First-principles data

r2SCAN meta-GGA run on BaIrAl4 in Pmma finished: formation energy per atom = -0.60 eV per atom
r2SCAN meta-GGA run on monoclinic VNi3Ir in Cm finished: formation energy per atom = -0.21 eV per atom